Computed values

Cu2O(100) with 5.6 bridging OH per nm² (a model of copper's native oxide), carrying the product of O-H* + Ru(PhEt)(Et-chd) → O-Ru(PhEt)(Et-chd·H)*, reaction Ru(PhEt)(Et-chd·H)* + H2 → RuH(PhEt)(Et-chd·H)* + H* (with that H on an atom that held the fragment), A = 1.43 nm² per cell by r²SCAN+rVV10 (remark: not checked against measurements; a product has no bond to the surface, and might desorb; other bonds change too) -> ΔE_r for forming the adsorbed products from the non-interacting reactants -0.89 eV
HCl* → Cl* + H* on Cl-precovered Mo(110) (8.0 Cl atoms/nm²), in-plane cell area 1.12 nm² by r²SCAN+rVV10//rev-vdW-DF2 (remark: not checked against measurements; the layer rearranges into a higher form than its reference, and a lower one may exist) -> energy of reaction with all species adsorbed separately -1.56 eV
reaction TiI* + H* → Ti* + HI* on Si-terminated TiSi(210) (axes b < c < a) by rev-vdW-DF2 (remark: this method puts whole depositions too far uphill) -> energy of reaction with all species adsorbed separately 2.17 eV
Si3H8* + Cl* -> SiH3SiH2SiH2* + HCl* step on the Si-terminated NiSi2(111) slab by r²SCAN+rVV10//rev-vdW-DF2 (remark: not checked against measurements) -> energy of reaction with all species adsorbed separately 0.68 eV